Computed values

Q: What does the study of doping limits (r2SCAN, against HSE06's band edges) give for ScAlCO (P63mc)?
A: The n-type pinning energy below the CBM is -0.59 eV and the p-type Fermi-level pinning energy above the valence-band maximum is 0.36 eV.

Q: What does DD-r2SCANH with spin-orbit coupling give for GeO₆Si₂ (C2)?
A: The smallest vertical gap relative to the band gap Eg, both from DD-r2SCANH is 0.18 eV.

Q: What does DD-RSH-CAM give for N₂OSi₂ (Cmc2₁)?
A: The calculated bandgap difference (lowest direct − fundamental, DD-RSH-CAM) is 0.00 eV.

Task: estimate the r2SCAN meta-GGA result for Sc4SeS2 (R-3m).
Answer: calculated band gap 0.0 eV

Q: What does r2SCAN meta-GGA give for Cu₄Si₄Y₃ (Immm)?
A: The volume is 17 Å3/atom.

Q: What does r2SCAN meta-GGA give for Al₃FeLu₂ (R3̄m)?
A: The maximum local magnetic moment is 2.72 Bohr magnetons, the Js is 0.27 T, the magnitude of the spin polarisation P at the Fermi energy is 18 % and the magnetic energy difference ΔE = E_other − EFM (lowest-energy other order) is 7 meV per magnetic atom.

Q: What does r2SCAN meta-GGA give for Zr6Co23 (Fm-3m)?
A: The mass per unit volume is 8.35 g/cm³, the energy above the convex hull of competing phases is -40 meV atom⁻¹, the cohesive energy is 5.12 eV/atom and the DOS at the Fermi level is 0.68 per eV per atom.

Task: estimate the a learned potential, on slabs that it relaxed and DFT didn't result for NiPZr₂ (P2₁/m).
Answer: area-weighted surface energy of the Wulff shape (MLIP-relaxed slabs, no DFT relaxation) 2.07 J/m^2, Wulff area fraction of the main facet family from slabs relaxed with a machine-learning potential but not with DFT 29.9 %, Wulff shape flatness (MLIP-relaxed slabs, no DFT relaxation) 1.01, equilibrium crystal shape (ECS) elongation from MLFF-relaxed slabs without DFT relaxation 1.02 and Wulff shape sphericity (MLIP-relaxed slabs, no DFT relaxation) 0.93

Q: What does r2SCAN+rVV10 give for C₃Hf₄Sb (P6₃/mmc)?
A: The magnetic moment is 0.0 μB/atom.

Task: estimate the r2SCAN+rVV10 result for N₃ScZr₂ (Immm).
Answer: mass per unit volume 6.35 g/cm³, energy above the convex hull of competing phases 2 meV atom⁻¹, cohesive energy 7.23 eV/atom and DOS at the Fermi level 0.25 per eV per atom

Q: What does r2SCAN meta-GGA give for AsHfSi (P4/nmm)?
A: The mass per unit volume is 8.84 g/cm³, the energy above the convex hull of competing phases is 23 meV atom⁻¹, the cohesive energy is 5.41 eV/atom and the DOS at the Fermi level is 0.30 per eV per atom.

Q: What does r2SCAN meta-GGA give for FeCo4 (I4/m)?
A: The heat of formation is -0.1 eV/atom.

Task: estimate the HSE06 hybrid DFT result for As₂In₂Sr (P6₃/mmc).
Answer: heat of formation -0.7 eV/atom

Q: What does r2SCAN meta-GGA give for a (0001)-oriented surface of In₁₅O₂₄Sn (R3̄)?
A: The electron work function is 4.2 eV.

Q: What does r2SCAN+rVV10 give for AgAlSe₄Zn₂ (I4̄)?
A: The magnetic moment is 0.0 μB/atom.

Q: What does r2SCAN+rVV10 give for Tb3GaTe2 (Immm) (remark: 4f moments left out)?
A: The magnetic moment is 0.0 μB/atom.